Relaxed structures from a DFT study of a Si vacancy near the interface of SiO2 on the polar faces of 4H-SiC (model 3)

They can include metastable forms and reference structures, such as a clean host or a free molecule. Learned potentials proposed many of the starting structures, and made any amorphous part.

A periodic cell (C91H8O62Si118, charge -2, net moment 2 μB), relaxed in r2SCAN:
279
Lattice="11.0972 0 0 -0.4268 11.089 0 -0.2774 0.1456 26.3739" pbc="T T T"
C 4.119 4.497 0.6
C 3.267 7.487 0.581
C 0.031 0.054 0.742
C 8.027 0.79 0.667
C 5.025 1.527 0.693
C 1.955 2.186 0.746
C 10.124 3.013 0.725
C 7.131 3.765 0.673
C 1.148 5.221 0.736
C 5.505 9.645 0.667
C 9.292 5.966 0.786
C 6.309 6.709 0.751
C 0.327 8.174 0.784
C 8.507 8.984 0.815
C 2.41 10.41 0.83
Si 3.712 2.751 1.241
Si 9.766 1.267 1.285
Si 6.732 2.028 1.32
Si 0.721 3.498 1.338
Si 8.846 4.242 1.332
Si 5.848 4.982 1.312
Si 2.858 5.739 1.267
Si 8.026 7.203 1.347
Si 5.01 7.941 1.301
Si 4.182 10.886 1.283
Si -0.11 6.456 1.37
Si 2.022 8.66 1.375
Si 10.225 9.446 1.411
Si 7.172 10.184 1.372
Si 1.621 0.546 1.619
C 9.723 1.277 3.198
C 6.724 2.02 3.196
C 3.72 2.76 3.159
C 0.743 3.497 3.221
C 8.85 4.235 3.213
C 5.856 4.978 3.191
C 2.88 5.729 3.167
C -0.102 6.459 3.243
C 8.013 7.214 3.224
C 5.006 7.941 3.187
C 7.163 10.161 3.231
C 4.163 10.887 3.186
C 2.035 8.665 3.253
C 10.173 9.426 3.279
C 1.61 0.543 3.403
Si 5.437 3.252 3.836
Si 2.454 3.999 3.833
Si 4.58 6.214 3.834
Si 6.297 0.295 3.857
Si 3.341 1.047 3.889
Si 0.305 1.794 3.913
Si 8.431 2.512 3.864
Si 10.561 4.735 3.872
Si 7.576 5.471 3.854
Si 1.605 6.942 3.875
Si 9.722 7.694 3.885
Si 6.721 8.431 3.853
Si 3.74 9.168 3.863
Si 0.764 9.885 3.948
Si 8.874 10.654 3.88
C 6.296 0.289 5.724
C 8.428 2.514 5.747
C 5.441 3.251 5.72
C 2.459 3.998 5.727
C 10.568 4.738 5.745
C 7.577 5.473 5.736
C 4.584 6.215 5.716
C 6.72 8.425 5.737
C 3.737 9.171 5.749
C 3.327 1.044 5.767
C 0.316 1.787 5.783
C 1.608 6.949 5.758
C 9.717 7.694 5.767
C 0.758 9.9 5.814
C 8.865 10.648 5.762
Si 1.608 0.555 6.409
Si 9.7 1.293 6.397
Si 6.72 2.028 6.428
Si 3.746 2.774 6.377
Si 0.75 3.518 6.395
Si 8.846 4.239 6.437
Si 5.877 4.968 6.369
Si 2.888 5.718 6.378
Si -0.1 6.457 6.399
Si 8.004 7.192 6.378
Si 5.013 7.931 6.374
Si 2.04 8.666 6.412
Si 10.137 9.415 6.416
Si 7.147 10.151 6.38
Si 4.176 10.894 6.391
C 6.672 1.899 8.221
C 3.732 2.762 8.248
C 8.981 4.299 8.239
C 5.737 5.104 8.194
C 1.6 0.55 8.297
C 9.709 1.284 8.26
C 0.773 3.502 8.278
C 2.87 5.721 8.265
C -0.081 6.499 8.282
C 8.022 7.202 8.251
C 5.01 7.943 8.259
C 2.034 8.673 8.296
C 10.146 9.423 8.302
C 7.167 10.124 8.26
C 4.135 10.876 8.265
Si 7.972 0.815 8.844
Si 10.976 0.068 8.922
Si 5.036 1.538 8.851
Si 2.046 2.282 8.909
Si 10.109 3.032 8.864
Si 4.156 4.472 8.885
Si 1.167 5.238 8.902
Si 9.296 5.949 8.869
Si 6.324 6.707 8.868
Si 3.309 7.434 8.912
Si 0.332 8.198 8.937
Si 8.441 8.909 8.911
Si 5.443 9.668 8.873
Si 2.454 10.396 8.909
C 8.006 0.764 10.727
C 4.984 1.529 10.748
C 6.319 6.73 10.745
C -0.115 0.067 10.839
C 2.045 2.287 10.825
C 10.156 2.992 10.753
C 7.164 3.767 10.805
C 4.137 4.489 10.779
C 1.172 5.244 10.811
C 9.326 5.998 10.765
C 3.299 7.435 10.83
C 8.456 8.907 10.832
C 5.441 9.656 10.766
C 2.451 10.405 10.81
C 0.338 8.215 10.865
Si 6.722 2.034 11.216
Si 8.876 4.253 11.259
Si 5.878 4.988 11.265
Si 1.604 0.561 11.43
Si 9.661 1.3 11.407
Si 3.764 2.776 11.449
Si 0.735 3.514 11.399
Si 8.028 7.16 11.423
Si 5.026 7.926 11.379
Si 7.157 10.147 11.372
Si 4.17 10.899 11.377
Si 2.869 5.701 11.46
Si -0.091 6.482 11.451
Si 2.049 8.699 11.483
Si 10.148 9.441 11.503
C 6.715 2.003 13.063
C 8.914 4.265 13.116
C 5.852 5 13.108
C 1.606 0.594 13.323
C 9.614 1.306 13.347
C 0.713 3.524 13.293
C 5.027 7.892 13.264
C 7.14 10.117 13.259
C 4.189 10.889 13.272
C 3.792 2.788 13.445
C 2.864 5.684 13.435
C -0.061 6.496 13.384
C 8.028 7.119 13.362
C 2.08 8.727 13.433
C 10.154 9.467 13.48
Si 6.324 0.348 13.749
Si 0.237 1.802 13.832
Si 8.281 2.664 13.828
Si 4.634 6.147 13.847
Si 6.742 8.361 13.834
Si 3.363 1.033 13.907
Si 5.652 3.307 13.862
Si 10.513 4.766 13.87
Si 7.538 5.269 13.858
Si 2.392 3.921 14.031
Si 1.648 6.999 14.026
Si 9.714 7.689 14.009
Si 3.854 9.17 13.955
Si 8.777 10.672 13.986
Si 0.804 9.999 14.06
C 7.164 3.733 15.09
O 6.435 0.561 15.379
O 3.424 0.856 15.54
O 0.098 1.865 15.455
O 10.232 4.839 15.519
O 4.843 5.958 15.473
H 9.703 7.657 15.496
O 6.704 8.265 15.469
O 4.215 9.147 15.602
O 8.456 10.689 15.634
O 2.055 3.647 15.683
O 1.766 7.187 15.679
O 1.014 10.245 15.72
H 7.172 3.722 16.176
Si 7.1 11.11 16.433
Si 1.02 2.651 16.512
Si 5.545 8.755 16.483
Si 2.399 0.175 16.582
Si 10.526 4.882 17.096
Si 4.713 6.059 17.062
Si 1.867 6.753 17.226
O 1.708 1.451 17.342
O 6.292 9.962 17.278
O 7.896 1.205 17.46
O 0.01 3.428 17.518
O 0.596 5.87 17.539
O 3.185 5.879 17.511
O 5.216 7.543 17.511
O 5.517 4.871 17.795
O 2.729 10.54 17.808
O 9.33 5.486 18.026
O 1.834 7.86 18.414
Si 7.599 1.665 18.952
O 7.042 3.182 19.022
Si 5.729 4.109 19.196
Si 9.639 6.265 19.438
O 10.514 7.65 19.433
Si 2.589 10.533 19.414
O 4.472 3.176 19.624
O 6.524 0.685 19.689
Si 0.921 8.22 19.712
O 8.993 1.597 19.779
O 1.165 9.833 19.837
O 3.84 9.618 19.917
O 8.189 6.67 20.013
O 3.074 0.938 20.064
O 5.981 5.223 20.341
O 10.434 5.173 20.357
O 5.899 7.879 20.509
Si 3.851 2.184 20.756
Si 6.781 6.554 20.785
Si 4.786 8.935 21.036
O 1.37 7.626 21.165
Si 6.279 0.606 21.302
Si 9.055 1.685 21.386
O 5.028 1.552 21.676
O 2.921 3.052 21.745
O 9.422 3.183 21.82
Si 10.362 4.492 21.819
O 5.583 10.164 21.752
O 10.124 0.651 22.001
O 7.604 1.24 21.981
O 3.827 8.119 22.038
O 2.793 5.697 22.087
Si 2.475 7.276 22.299
O 0.698 4.138 22.447
O 7.109 6.382 22.365
Si 2.301 4.253 22.629
O 9.643 5.561 22.772
O 8.736 9.636 23.251
Si 8.254 5.993 23.431
Si 9.496 11.057 23.45
O 2.017 7.604 23.851
O -0.132 11.024 24.112
O 2.715 4.184 24.204
O 8.665 7.28 24.296
Si 8.053 8.742 24.421
O 9.018 0.839 24.453
O 7.772 4.899 24.484
O 6.447 8.618 24.508
O 5.284 4.145 24.6
O 7.13 2.428 24.657
O 4.067 6.406 24.744
O 3.962 9.11 24.673
O 5.961 11.1 24.656
Si 3.92 4.825 25.118
Si 3.165 7.735 25.058
Si 7.586 0.994 25.198
Si 6.757 3.876 25.205
Si 5.383 9.674 25.196
Si 0.816 0.392 25.57
O 1.361 1.965 25.693
O 8.538 9.438 25.783
O 1.739 10.544 25.776
H 4.756 1.658 25.968
H 9.878 3.181 26
H 0.815 5.361 26.011
H 6.052 6.849 26.031
H 9.052 6.121 26.072
H 0.049 8.334 26.061

A periodic cell (C91H8O62Si118, net moment 2 μB), relaxed in r2SCAN:
279
Lattice="11.0972 0 0 -0.4268 11.089 0 -0.2774 0.1456 26.3739" pbc="T T T"
C 4.13 4.472 0.618
C 3.28 7.461 0.595
C 0.045 0.034 0.75
C 8.039 0.767 0.678
C 5.037 1.504 0.714
C 10.139 2.992 0.736
C 7.142 3.741 0.688
C 5.515 9.619 0.685
C 1.97 2.165 0.772
C 1.165 5.2 0.756
C 9.306 5.942 0.796
C 6.318 6.678 0.774
C 0.339 8.148 0.795
C 8.516 8.961 0.823
C 2.421 10.387 0.842
Si 9.778 1.244 1.281
Si 6.746 2.004 1.322
Si 3.73 2.732 1.26
Si 0.734 3.479 1.349
Si 8.857 4.219 1.331
Si 5.856 4.95 1.325
Si 2.876 5.717 1.279
Si 8.037 7.179 1.344
Si 5.018 7.913 1.309
Si 4.196 10.86 1.289
Si -0.097 6.431 1.377
Si 2.034 8.634 1.377
Si 10.236 9.425 1.406
Si 7.18 10.162 1.375
Si 1.633 0.521 1.624
C 9.737 1.257 3.208
C 6.74 1.992 3.215
C 3.744 2.739 3.198
C 0.754 3.481 3.243
C 8.859 4.212 3.225
C 5.87 4.94 3.223
C 2.899 5.705 3.195
C 8.026 7.191 3.229
C 5.016 7.906 3.208
C 7.172 10.139 3.246
C 4.177 10.861 3.206
C -0.09 6.432 3.263
C 2.045 8.639 3.263
C 10.185 9.404 3.282
C 1.624 0.52 3.412
Si 2.468 3.978 3.844
Si 7.586 5.451 3.847
Si 6.731 8.403 3.845
Si 6.309 0.275 3.862
Si 3.353 1.022 3.894
Si 0.323 1.773 3.907
Si 8.444 2.488 3.856
Si 5.469 3.212 3.877
Si 10.561 4.711 3.882
Si 4.601 6.177 3.859
Si 1.62 6.917 3.88
Si 9.734 7.675 3.88
Si 3.75 9.138 3.863
Si 0.776 9.863 3.945
Si 8.888 10.631 3.873
C 2.471 3.977 5.745
C 7.589 5.46 5.738
C 6.728 8.392 5.732
C 6.304 0.247 5.757
C 3.34 1.022 5.778
C 0.339 1.772 5.78
C 8.451 2.494 5.757
C 5.5 3.189 5.823
C 10.553 4.717 5.791
C 4.618 6.163 5.77
C 1.621 6.921 5.773
C 9.729 7.68 5.77
C 3.744 9.136 5.755
C 0.77 9.882 5.817
C 8.875 10.632 5.762
Si 1.619 0.537 6.404
Si 9.737 1.275 6.372
Si 3.754 2.75 6.388
Si 0.755 3.499 6.394
Si 8.825 4.226 6.405
Si 5.922 4.931 6.414
Si 2.905 5.693 6.391
Si -0.092 6.447 6.397
Si 8.018 7.185 6.367
Si 5.024 7.903 6.375
Si 2.043 8.644 6.412
Si 10.15 9.403 6.408
Si 7.16 10.106 6.354
Si 4.17 10.859 6.381
Si 6.807 1.904 6.499
C 9.727 1.291 8.237
C 8.022 7.223 8.247
C 7.14 10.12 8.229
C 1.599 0.553 8.296
C 3.696 2.777 8.256
C 0.709 3.525 8.278
C 8.688 4.27 8.321
C 6.029 4.917 8.328
C 2.921 5.701 8.278
C -0.088 6.469 8.282
C 5.01 7.917 8.258
C 2.026 8.656 8.299
C 10.144 9.425 8.296
C 4.131 10.85 8.253
Si 7.976 0.804 8.688
Si 10.981 0.065 8.923
Si 4.916 1.5 8.859
Si 2.002 2.29 8.924
Si 10.071 3.025 8.88
Si 4.212 4.463 8.909
Si 1.188 5.237 8.918
Si 9.289 6.003 8.89
Si 6.331 6.726 8.879
Si 3.308 7.429 8.925
Si 0.322 8.195 8.945
Si 8.443 8.932 8.911
Si 5.432 9.648 8.871
Si 2.436 10.387 8.915
C 7.257 4.176 8.969
C 7.167 3.858 10.486
C 7.959 0.825 10.605
C 4.959 1.554 10.731
C 10.131 3.022 10.746
C 6.312 6.76 10.746
C 5.422 9.673 10.75
C 10.962 0.088 10.827
C 2.022 2.308 10.825
C 4.138 4.503 10.79
C 1.168 5.261 10.815
C 9.316 6.029 10.765
C 3.29 7.448 10.833
C 8.443 8.94 10.819
C 2.436 10.422 10.806
C 0.326 8.233 10.864
Si 6.701 2.089 11.144
Si 8.869 4.29 11.274
Si 5.869 5.027 11.272
Si 7.133 10.186 11.329
Si 1.587 0.579 11.434
Si 9.632 1.323 11.371
Si 0.722 3.538 11.408
Si 8.015 7.197 11.436
Si 5.012 7.949 11.386
Si 4.152 10.914 11.375
Si 3.738 2.797 11.463
Si 2.864 5.719 11.478
Si -0.092 6.506 11.465
Si 2.038 8.715 11.491
Si 10.135 9.464 11.506
C 6.71 2.068 12.976
C 8.888 4.295 13.097
C 5.854 5.021 13.088
C 7.129 10.165 13.211
C 1.59 0.616 13.315
C 9.587 1.332 13.303
C 0.691 3.548 13.286
C 5.018 7.919 13.257
C 4.182 10.921 13.256
C 3.779 2.808 13.441
C 2.86 5.704 13.442
C -0.071 6.52 13.384
C 8.017 7.152 13.362
C 2.07 8.752 13.424
C 10.139 9.494 13.468
Si 6.32 0.402 13.702
Si 0.215 1.822 13.819
Si 8.264 2.69 13.801
Si 5.639 3.333 13.84
Si 6.729 8.406 13.821
Si 3.348 1.052 13.91
Si 10.495 4.791 13.873
Si 7.524 5.299 13.864
Si 4.633 6.172 13.851
Si 2.373 3.939 14.041
Si 1.643 7.026 14.038
Si 9.705 7.719 14.016
Si 3.843 9.199 13.951
Si 8.76 10.702 13.967
Si 0.791 10.021 14.061
C 7.147 3.738 15.065
O 6.46 0.661 15.317
O 0.054 1.879 15.432
O 6.696 8.333 15.448
O 3.409 0.861 15.534
O 10.181 4.854 15.505
O 4.89 5.968 15.46
H 9.694 7.69 15.499
O 4.2 9.182 15.585
O 8.434 10.727 15.601
O 2.022 3.646 15.67
O 1.764 7.229 15.675
O 0.997 10.261 15.708
H 7.15 3.709 16.15
Si 7.086 11.177 16.407
Si 0.978 2.654 16.505
Si 5.532 8.803 16.472
Si 2.384 0.182 16.587
Si 10.5 4.9 17.091
Si 4.733 6.083 17.058
Si 1.868 6.765 17.222
O 6.252 10.04 17.234
O 1.673 1.456 17.323
O 7.894 1.256 17.439
O -0.038 3.433 17.495
O 0.604 5.859 17.486
O 3.196 5.895 17.461
O 5.219 7.58 17.485
O 5.535 4.906 17.8
O 2.713 10.545 17.803
O 9.323 5.521 18.021
O 1.833 7.849 18.423
Si 7.607 1.688 18.95
O 7.049 3.203 19.02
Si 5.733 4.125 19.202
O 10.518 7.652 19.433
Si 2.591 10.538 19.418
Si 9.631 6.276 19.451
O 4.472 3.19 19.607
O 6.536 0.696 19.674
Si 0.922 8.219 19.724
O 9.004 1.602 19.768
O 1.172 9.831 19.84
O 3.846 9.622 19.904
O 8.184 6.679 20.029
O 3.079 0.947 20.051
O 10.427 5.171 20.35
O 5.979 5.229 20.355
O 5.89 7.882 20.514
Si 3.858 2.195 20.744
Si 6.776 6.561 20.802
Si 4.784 8.946 21.036
O 1.369 7.619 21.174
Si 6.288 0.615 21.288
Si 9.069 1.676 21.378
O 5.041 1.567 21.659
O 2.928 3.058 21.739
O 5.584 10.176 21.746
O 9.449 3.167 21.821
Si 10.367 4.489 21.814
O 10.129 0.632 21.997
O 7.615 1.238 21.974
O 3.819 8.145 22.046
O 2.821 5.702 22.096
Si 2.483 7.276 22.301
O 0.708 4.161 22.445
O 7.104 6.394 22.384
Si 2.312 4.258 22.623
O 9.633 5.547 22.769
O 8.757 9.616 23.264
Si 8.254 5.986 23.437
Si 9.51 11.043 23.445
O 2.03 7.584 23.865
O -0.116 11.022 24.115
O 2.717 4.177 24.207
O 8.679 7.259 24.32
Si 8.072 8.723 24.43
O 9.034 0.812 24.465
O 7.767 4.897 24.5
O 6.464 8.6 24.529
O 5.284 4.105 24.622
O 7.153 2.413 24.673
O 3.972 9.09 24.695
O 5.966 11.085 24.677
O 4.088 6.384 24.769
Si 3.924 4.801 25.12
Si 3.178 7.711 25.06
Si 7.601 0.973 25.198
Si 6.765 3.858 25.207
Si 5.396 9.653 25.202
Si 0.834 0.379 25.569
O 1.385 1.95 25.721
O 8.552 9.422 25.798
O 1.752 10.525 25.79
H 4.763 1.64 25.988
H 9.897 3.164 26.012
H 0.838 5.34 26.03
H 9.069 6.098 26.082
H 6.054 6.811 26.052
H 0.06 8.299 26.071

A periodic cell (C91H8O62Si118, charge -1, net moment 3 μB), relaxed in r2SCAN:
279
Lattice="11.0972 0 0 -0.4268 11.089 0 -0.2774 0.1456 26.3739" pbc="T T T"
C 4.118 4.498 0.597
C 3.268 7.487 0.58
C 0.032 0.054 0.739
C 8.027 0.79 0.663
C 5.024 1.527 0.69
C 1.954 2.186 0.744
C 10.124 3.014 0.72
C 7.13 3.766 0.668
C 1.149 5.222 0.734
C 6.308 6.711 0.749
C 5.505 9.647 0.666
C 9.293 5.968 0.783
C 0.328 8.175 0.782
C 8.506 8.985 0.812
C 2.41 10.411 0.831
Si 3.711 2.753 1.232
Si 9.767 1.266 1.272
Si 6.732 2.029 1.307
Si 0.721 3.499 1.331
Si 8.845 4.244 1.319
Si 5.846 4.984 1.302
Si 2.859 5.74 1.261
Si 8.025 7.205 1.339
Si 5.008 7.942 1.295
Si 4.183 10.886 1.277
Si -0.11 6.457 1.363
Si 2.023 8.659 1.37
Si 10.225 9.447 1.403
Si 7.17 10.185 1.365
Si 1.621 0.546 1.614
C 9.725 1.276 3.192
C 6.723 2.022 3.19
C 3.719 2.762 3.157
C 0.743 3.498 3.22
C 8.85 4.237 3.207
C 5.854 4.981 3.185
C 2.879 5.73 3.167
C -0.102 6.46 3.242
C 8.012 7.216 3.221
C 5.005 7.942 3.187
C 7.162 10.163 3.231
C 4.164 10.888 3.187
C 2.035 8.666 3.253
C 10.173 9.426 3.276
C 1.61 0.543 3.401
Si 6.297 0.298 3.845
Si 8.434 2.51 3.838
Si 5.434 3.257 3.821
Si 2.454 4.001 3.826
Si 7.572 5.474 3.839
Si 4.579 6.216 3.829
Si 6.719 8.431 3.847
Si 3.341 1.048 3.883
Si 0.307 1.794 3.905
Si 10.56 4.736 3.859
Si 1.606 6.943 3.869
Si 9.721 7.695 3.878
Si 3.739 9.169 3.858
Si 0.763 9.886 3.943
Si 8.875 10.653 3.872
C 6.298 0.292 5.729
C 8.434 2.511 5.73
C 5.44 3.255 5.714
C 2.459 3.999 5.726
C 10.568 4.738 5.745
C 7.574 5.473 5.729
C 4.583 6.216 5.716
C 6.719 8.426 5.736
C 3.737 9.173 5.75
C 3.327 1.045 5.765
C 0.317 1.787 5.78
C 1.607 6.949 5.758
C 9.716 7.694 5.764
C 0.758 9.9 5.812
C 8.866 10.647 5.76
Si 1.609 0.553 6.405
Si 9.708 1.286 6.387
Si 6.725 2.035 6.367
Si 3.742 2.775 6.371
Si 0.752 3.515 6.388
Si 8.844 4.237 6.379
Si 5.872 4.974 6.368
Si 2.887 5.72 6.377
Si -0.101 6.46 6.393
Si 8.003 7.195 6.372
Si 5.012 7.932 6.373
Si 2.039 8.667 6.409
Si 10.139 9.413 6.412
Si 7.152 10.149 6.373
Si 4.172 10.895 6.385
C 6.683 1.866 8.193
C 3.73 2.769 8.248
C 9.013 4.285 8.206
C 5.75 5.088 8.198
C 8.014 7.202 8.25
C 1.604 0.551 8.296
C 9.72 1.274 8.257
C 0.768 3.505 8.275
C 2.867 5.723 8.265
C -0.092 6.484 8.28
C 5.008 7.945 8.259
C 2.033 8.674 8.296
C 10.145 9.417 8.301
C 7.163 10.13 8.258
C 4.15 10.889 8.264
Si 10.988 0.056 8.928
Si 8.012 0.788 8.866
Si 5.004 1.545 8.874
Si 2.044 2.281 8.917
Si 10.135 2.997 8.881
Si 4.156 4.481 8.89
Si 1.17 5.237 8.909
Si 9.287 5.974 8.886
Si 6.314 6.703 8.872
Si 3.308 7.435 8.917
Si 0.331 8.195 8.943
Si 8.443 8.908 8.918
Si 5.443 9.664 8.881
Si 2.456 10.398 8.914
C 8.008 0.762 10.734
C 6.316 6.726 10.747
C -0.113 0.063 10.842
C 4.986 1.532 10.754
C 2.045 2.286 10.828
C 10.155 2.986 10.756
C 7.163 3.757 10.773
C 4.136 4.489 10.78
C 1.171 5.241 10.813
C 9.32 5.991 10.768
C 3.298 7.433 10.832
C 8.455 8.904 10.835
C 5.441 9.654 10.769
C 2.453 10.404 10.811
C 0.337 8.21 10.866
Si 6.725 2.034 11.237
Si 8.87 4.244 11.272
Si 5.881 4.98 11.265
Si 1.606 0.559 11.438
Si 9.665 1.293 11.424
Si 0.737 3.513 11.409
Si 8.021 7.157 11.434
Si 5.024 7.922 11.387
Si 7.155 10.14 11.383
Si 4.17 10.895 11.387
Si 3.762 2.78 11.462
Si 2.869 5.7 11.469
Si -0.091 6.479 11.46
Si 2.049 8.697 11.489
Si 10.148 9.437 11.512
C 6.715 1.999 13.072
C 8.911 4.26 13.118
C 5.853 4.995 13.106
C 1.606 0.592 13.325
C 0.711 3.521 13.295
C 5.027 7.889 13.266
C 7.139 10.114 13.263
C 4.188 10.887 13.275
C 9.614 1.302 13.353
C 3.791 2.786 13.448
C 2.864 5.682 13.437
C -0.063 6.492 13.386
C 8.026 7.116 13.365
C 2.08 8.725 13.432
C 10.154 9.464 13.483
Si 6.323 0.343 13.76
Si 0.238 1.799 13.841
Si 8.28 2.661 13.84
Si 6.74 8.357 13.842
Si 3.362 1.03 13.915
Si 5.651 3.306 13.87
Si 10.511 4.762 13.878
Si 7.535 5.266 13.863
Si 4.635 6.143 13.853
Si 2.39 3.92 14.039
Si 1.649 6.998 14.032
Si 9.713 7.686 14.016
Si 3.853 9.167 13.961
Si 8.776 10.667 13.996
Si 0.805 9.997 14.067
C 7.162 3.732 15.095
O 6.438 0.559 15.384
O 3.424 0.852 15.543
O 0.096 1.865 15.459
O 10.22 4.832 15.519
O 4.849 5.949 15.473
H 9.701 7.654 15.501
O 6.701 8.261 15.473
O 4.217 9.147 15.602
O 8.454 10.684 15.637
O 2.053 3.644 15.682
O 1.768 7.194 15.678
O 1.014 10.245 15.72
H 7.168 3.725 16.181
Si 7.101 11.107 16.444
Si 1.018 2.65 16.52
Si 5.543 8.751 16.491
Si 2.4 0.172 16.59
Si 10.517 4.881 17.1
Si 4.71 6.051 17.066
Si 1.865 6.753 17.227
O 1.708 1.449 17.344
O 6.291 9.959 17.282
O 7.899 1.205 17.463
O 0.006 3.429 17.519
O 0.589 5.873 17.521
O 3.179 5.87 17.498
O 5.208 7.538 17.511
O 5.515 4.867 17.797
O 2.73 10.535 17.811
O 9.323 5.487 18.026
O 1.835 7.855 18.416
Si 7.6 1.666 18.957
O 7.041 3.18 19.019
Si 5.728 4.105 19.201
Si 9.634 6.265 19.441
O 10.513 7.647 19.428
Si 2.588 10.531 19.42
O 4.471 3.174 19.626
O 6.527 0.682 19.69
Si 0.917 8.218 19.713
O 8.996 1.601 19.78
O 1.163 9.83 19.835
O 3.839 9.616 19.919
O 8.185 6.673 20.014
O 3.072 0.936 20.065
O 5.981 5.22 20.344
O 10.429 5.171 20.355
O 5.892 7.876 20.508
Si 3.851 2.181 20.759
Si 6.777 6.553 20.787
Si 4.784 8.933 21.039
O 1.366 7.624 21.166
Si 6.28 0.602 21.303
Si 9.054 1.687 21.387
O 5.03 1.549 21.677
O 2.922 3.049 21.75
O 9.416 3.185 21.825
Si 10.359 4.492 21.818
O 5.583 10.161 21.756
O 10.128 0.656 22.001
O 7.606 1.234 21.984
O 3.824 8.12 22.043
O 2.793 5.696 22.088
Si 2.473 7.274 22.296
O 0.695 4.136 22.446
O 7.108 6.387 22.368
Si 2.298 4.251 22.625
O 9.645 5.564 22.772
O 8.736 9.637 23.25
Si 8.256 5.997 23.428
Si 9.498 11.057 23.444
O 2.015 7.6 23.853
O -0.129 11.02 24.11
O 2.71 4.186 24.205
O 8.666 7.28 24.301
Si 8.055 8.742 24.418
O 9.025 0.836 24.457
O 7.772 4.905 24.486
O 6.448 8.618 24.511
O 5.281 4.14 24.599
O 7.135 2.43 24.655
O 4.072 6.407 24.747
O 3.959 9.112 24.675
O 5.96 11.103 24.656
Si 3.917 4.825 25.109
Si 3.165 7.735 25.05
Si 7.589 0.994 25.189
Si 6.757 3.878 25.195
Si 5.383 9.675 25.189
Si 0.818 0.391 25.562
O 1.361 1.965 25.694
O 8.538 9.439 25.784
O 1.742 10.545 25.778
H 4.754 1.657 25.965
H 9.88 3.182 25.996
H 0.816 5.362 26.009
H 6.05 6.854 26.028
H 9.052 6.127 26.068
H 0.05 8.333 26.059
